First-principles data

According to r²SCAN on r²SCAN+rVV10 geometries, an antipolar o-Hf0.5Zr0.5O2 (001) film (Pbca, freestanding, 6 cation layers thick) (indexed on a 10.0 × 5.2 × 5.1 Å cell, Hf and Zr in alternate planes, bare, doped with 1 Ti for Hf per 53 Å² cell, dopants in the middle layers) (remark: not checked against measurements) has an E_sol (from rutile TiO2, releasing m-HfO2) of 0.475 eV per Ti and a magnitude of the doping-induced change in the vacuum-level step of 0.01 eV.